Simulation summary

Cu2ZnSnS4 (space group P-42c), aluminum incorporated on the tin sublattice (Al_Sn), sublattice concentration 1/4 by optB88-vdW (remark: doubtful: it includes the strain energy of another functional's geometry) => substitution energy -1.89 eV
Fe7PtNi6 (space group P4/mmm), manganese incorporated on the iron sublattice (Mn_Fe) (site 1 of 4), x_Mn = 14.3% by PBEsol => density of states within about 0.4 eV of the Fermi level 0.911 states/eV per atom, spin polarisation near the Fermi level -17.12 %, net spin moment of the cell 21.22 μB, largest spin moment on one atom 2.650 μB